ordered ThTlAuSe2.5S0.5 in Amm2; r²SCAN (remark: doubtful: it includes the strain energy of another functional's geometry); ΔH_mix relative to ThTlAuSe3 (Cmcm) and ThTlAuS3 (Cmcm) 2.114 meV/atom
ThTlAuSeS2 in Cmcm; r²SCAN (remark: doubtful: it includes the strain energy of another functional's geometry); ΔH_mix relative to ThTlAuSe3 (Cmcm) and ThTlAuS3 (Cmcm) 1.452 meV/atom
ordered ThTlAuSe0.5S2.5 in Amm2; HSE (remark: doubtful: it includes the strain energy of another functional's geometry); ΔH_mix relative to ThTlAuSe3 (Cmcm) and ThTlAuS3 (Cmcm) 2.516 meV/atom